Computed values

According to r²SCAN, the Zr3Si2/AlAs(110) contact has an interface energy of 0.92 J/m².
According to r²SCAN, WB2 on ZnO(0001) has an interface energy of -0.04 J/m².
According to r²SCAN, CaAl2 on AlGaN2(10-10) has an interface energy of 1.16 J/m².
According to r²SCAN, the Ti5Si3/H-terminated diamond(111) contact has an interface energy of 0.85 J/m².